Calculated properties

r2SCAN predicts that the H_i–S_Ru defect pair in Ru in P6_3/mmc (96-site cell, 3.71 Å separation, no common host neighbours, H with 6 Ru neighbours) has a change in the relaxation volume on pairing of 0.0 Å³, a largest displacement of a host atom of 0.06 Å, a Bader charge of H of -0.21 e, a shortest H-Ru distance of 1.91 Å, a Bader charge of S of -0.54 e and a shortest S-Ru distance of 2.37 Å. r2SCAN predicts that the Si_Mo + C_i defect complex in Mo in Im-3m (108-site cell, 1.82 Å separation, no common host neighbours, C with 5 Mo neighbours) has a change in the relaxation volume on pairing of -2.2 Å³, a largest displacement of a host atom of 0.26 Å, a Bader charge of Si of 0.38 e, a shortest Si-Mo distance of 2.56 Å, a displacement of Si off the lattice site of 0.40 Å and a Bader charge of C of -1.90 e. r2SCAN gives the Ir-H pair (Ir on Cu's site and interstitial H) in Cu in Fm-3m (108-site supercell, 4.00 Å apart, sharing 1 host neighbour, H beside 6 Cu) a change in the relaxation volume on pairing of -0.1 Å³, a largest displacement of a host atom of 0.05 Å, a Bader charge of Ir of -0.69 e, a shortest Ir-Cu distance of 2.55 Å, a displacement of Ir off the lattice site of 0.01 Å and a Bader charge of H of -0.28 e.